Calculated properties

- H_i defect in amorphous In-Ga-Zn oxide, cation ratio In:Ga:Zn = 3:1:2, mean over sites, Fermi level at the conduction band minimum, against ½H2: DD-PBE0 (remark: a learned potential made the glass; not checked against measurements; some of its traps are shallow in r2SCAN, and may ionise in a larger cell) ΔEf (charge -1) 0.55 eV
- free-standing (0001) film of 4 cation layers cut from hexagonal (P-3m1) La2O3, indexed with a = 3.9 Å, b = 3.9 Å, c = 6.1 Å, slab cell relaxed in plane, per-area values normalized to the as-cut area, no adsorbates: HSE06 on r2SCAN+rVV10 geometries (remark: not checked against measurements) specific surface energy (mean of both faces) 0.65 J/m², energy relative to the bulk hexagonal (P-3m1) phase 269.5 meV per cation, absolute vacuum-level difference between the two surfaces 0.01 eV
- β-silicon nitride, Si vacancy defect, μ_tot(q = 0) = 2 μB, μ_tot(q = -1) = 1 μB: DFT-HSE06 (remark: such values missed their lab check) E(q = 0, Req of q = -1) − E(q = 0, Req of q = 0) 0.79 eV, Huang–Rhys S of the final charge state 0 after a vertical transition at the geometry of charge state -1 9.9, ħΩ (charge 0, 0/-1 configuration coordinate) 70 meV, E(q = -1, Req of q = 0) − E(q = -1, Req of q = -1) 0.83 eV, Huang–Rhys S of the final charge state -1 after a vertical transition at the geometry of charge state 0 9.7, ħΩ (charge -1, 0/-1 configuration coordinate) 76 meV
- polar o-HfO2 (011) (bulk Pmn2_1, free-standing slab, 5 cation layers), indexed on a 3.4 × 5.1 × 3.8 Å cell, with 1 × (OH⁻ added on the positive face and H⁺ added on the negative face) per 43 Å² cell, faces named by its polarization as cut: PBEsol on r2SCAN+rVV10 geometries (remark: not checked against measurements; the film left that phase as it relaxed, and what it became depends on the search) surface excess energy per unit area relative to the parent crystal and gaseous H2O at 0 K, averaged over both sides 0.852 J/m², E − E_ref (ref.: bulk monoclinic P21/c with isolated H2O at 0 K) 346.2 meV per cation
- otherwise clean (10-10)-oriented AlN surface, reaction NH2* → NH* + H* (decomposition of an adsorbed fragment; the group's H moves to a surface N atom that is three or more bonds from its site, and its N atom bonds to a surface Al atom that is two bonds from its site) at two bonded surface atoms (Al-NH2 and N-H), surface supercell of 1.23 nm²: ωB97M-V//r2SCAN+rVV10 (remark: not checked against measurements; the initial surface has a lower form) energy of reaction 0.50 eV
- substitutional C on the Si site at the Si-terminated CoSi2(111)/Ta-terminated WC-type TaN(0001) coincidence interface, 0.86 nm² of interface per solute atom, surface cell ratio 7:12, relative rotation 10.9°, residual TaN strain -2.2% / -2.2%: DFT-r2SCAN (remark: not checked against measurements; an idealized interface, with no sites tried inside the TaN; the conductor would break within itself first) E_seg^surf for solute left on TaN after separation (reference: substitutional site in bulk CoSi2, negative if bound) -1.95 eV
- gaseous FeCp, name: (cyclopentadienyl)iron: r2SCAN-D4//ωB97X-D3(BJ) (remark: a ground state's spin is unsure) electronic energy difference E(quartet) − E(sextet) 0.36 eV
- [CrO3Cl2]²⁻(aq), singlet, trigonal-bipyramidal structure: ωB97M-V/SMD//B3LYP-D4 with no outer waters lowest Cr–Cl Wiberg bond index 0.37, maximum Cr–Cl Wiberg bond index 0.38, WBI(Cr–O_oxo) 1.57
- loss of one F atom from adsorbed TaF5 to the surface, forming TaF4* and F*, on Si-terminated TaSi2(10-12): rev-vdW-DF2 (remark: this method puts whole depositions too far uphill) ΔE_rxn (species adsorbed separately) -0.39 eV
- thermal ALD of Rh on Rh(111) from Rh(acac)(cod), then O2, then NH3, doses: 10 Pa for 2 s then 100 Pa for 10 s then 100 Pa for 10 s, with 5 s purges, acac: acetylacetonate, cod: 1,5-cyclooctadiene: a mean-field microkinetic model on optB88-vdW//rev-vdW-DF2 (worse than guessing on published processes) (remark: this model missed its lab check; the model has no sink for the precursor's carbon, so any that stays limits growth; no sign that the precursor is stable) high-temperature end of the ALD window for a scan from 50 to 400 °C 400 °C
- clean tungsten (110) surface, reaction SiMe2(NMe2)2 → C6H17N2Si* + H* (by C-H scission; SiMe2(NMe2)2 = bis(dimethylamino)dimethylsilane), supercell area of 1.13 nm²: RPBE//r2SCAN+rVV10 (remark: not checked against measurements) E(adsorbed products) − E(separated reactants) 0.34 eV
- otherwise hydrogen-covered GaN(0001) surface, reaction H2(g) + C2H5* → H* + C2H6(g) (exchange with a surface group; the molecule's H atom bonds to the surface group's C atom, and the rest of the molecule stays on the surface) at a surface Ga atom, θ_H = 0.75 ML, neighbouring Ga site occupied by H, cell area 1.05 nm²: transition-state theory on r2SCAN+rVV10 (remark: not checked against measurements) log₁₀ of the rate of crossing the barrier from the gas, per free site, in s⁻¹, at p = 1 Torr and T = 700 °C -0.6, log₁₀ of the rate of crossing the barrier from the gas, per free site, in s⁻¹, at p = 1 Torr and T = 900 °C 0.2, log₁₀ of the rate of crossing the barrier from the gas, per free site, in s⁻¹, at p = 1 Torr and T = 1100 °C 0.7
- polar orthorhombic Hf0.5Zr0.5O2 (space group Pca2_1) with 12.5% of the cations replaced by La and 12.5% by Ta, at zero stress, single quasirandom Hf12Zr12La4Ta4O64 supercell without domain walls, tensor axes: 1 long axis, 3 along P (P = 0 in fluorite): DFT (LDA) (remark: not checked against measurements) piezoelectric constant e33 -2.12 C/m², piezoelectric constant e31 -2.53 C/m², piezoelectric constant e32 -1.61 C/m², piezoelectric constant e15 -0.12 C/m², piezoelectric constant e24 1.09 C/m²
- SiH2F2/NiSi(010) (Ni/Si-terminated, axis convention b < a < c): r2SCAN+rVV10//rev-vdW-DF2 (remark: the same calculation in rev-vdW-DF2 missed its lab check on binding energies) Gibbs free energy change on adsorption (harmonic) at 200 °C and 10 Pa 0.17 eV, Gibbs free energy change on adsorption (harmonic) at 300 °C and 10 Pa 0.43 eV, Gibbs free energy change on adsorption (harmonic) at 400 °C and 10 Pa 0.68 eV
- gaseous ZrCl4(NMe3), name: tetrachloro(trimethylamine)zirconium: binary-encounter-Bethe (BEB) theory on Hartree-Fock orbitals with an ωB97M-V threshold (remark: not checked against measurements; Hartree-Fock's electronic state may differ from DFT's) electron-impact ionisation rate coefficient for Maxwellian electrons at kT = 2 eV 3.7e-16 m³/s, electron-impact ionisation rate coefficient for Maxwellian electrons at kT = 3 eV 3.8e-15 m³/s, electron-impact ionisation rate coefficient for Maxwellian electrons at kT = 5 eV 2.9e-14 m³/s, electron-impact ionisation rate coefficient for Maxwellian electrons at kT = 10 eV 1.7e-13 m³/s
- wurtzite ZnO [P63mc], N on O's site, charge +1, spin 1, about C1 symmetry, nucleus: N with 4 Zn at 2.01 to 2.25 Å, part of the defect and with the most spin: r2SCAN on HSE06 geometries (remark: this charge is never the stable one; in a test radical the isotropic part was over 25% off the all-electron value) isotropic ¹⁴N hfcc 35.0 MHz, axial part b of the ¹⁴N hyperfine interaction (A∥ = a_iso + 2b) -14.5 MHz